A Si atom (in SiH3; bonded to 3 H, and to O and Cu of the surface) of reacted SiH4 (split into SiH3 (on Cu and O) and H (on Cu)) on bare Cu2O(111) (coverage 0.81 per nm²) was studied in PBEsol ΔSCF on r2SCAN+rVV10 geometries (remark: not checked against measurements; another termination may be more stable; the surface is metastable, as it has a lower form; includes a rearrangement of the slab; other products may be lower), where its ΔE_B(Si 2p3/2) relative to Si bound to 4 H in SiH4(g) equals -0.83 eV.
Within PBEsol ΔSCF on r2SCAN+rVV10 geometries, a Si atom (in Cl3Si; bonded to 3 Cl, and to Pt of the surface) of the adsorbed product of the step SiCl4 → SiCl3* + Cl* on bare Pt(111) surface (surface coverage 0.94 nm⁻²) (remark: not checked against measurements; the program warned about the relaxation's electronic state; the product may have lower forms) is found to have a XPS chemical shift of Si 2p3/2 vs. Si bonded to 4 Cl in SiCl4(g) (adsorbate-free surface work function added) of -2.82 eV.
Within r2SCAN ΔSCF on r2SCAN+rVV10 geometries, a Si atom (bonded to 3 Cl and Si) of intact adsorbed Si2Cl6 on bare monoclinic HfO2(-111) (coverage 0.76 per nm²) (remark: not checked against measurements; at best metastable, as a reacted form is lower) is found to have a Si 2p3/2 CLS vs. the Si site with 3 Cl and one Si as bonded neighbors in gas-phase Si2Cl6 of -1.57 eV, an initial-state Si 2p3/2 binding energy shift with respect to Si bound to 3 Cl and another Si in gaseous Si2Cl6 of -0.38 eV and a final-state contribution to the Si 2p3/2 core-level shift relative to Si bonded to 3 Cl and Si in gas-phase Si2Cl6 of -1.19 eV.
A Si atom (bonded to 3 Co of the surface) of reacted SiI4 (split into Si (on Co) and 4 × I (on Co)) on bare Co(0001) (coverage 1.19 per nm²) was studied in r2SCAN ΔSCF on r2SCAN+rVV10 geometries (remark: not checked against measurements; other products may be lower), where its XPS chemical shift of Si 2p3/2 vs. Si bonded to 4 I in SiI4(g) (adsorbate-free surface work function added) equals -4.87 eV, its initial-state Si 2p3/2 binding energy shift (vs. Si bound to 4 I in gaseous SiI4, work function of the adsorbate-free surface added) equals -2.14 eV and its final-state (FS) term of the Si 2p3/2 CLS (ref. Si bound to 4 I in SiI4 gas, adsorbate-free surface WF added) equals -2.73 eV.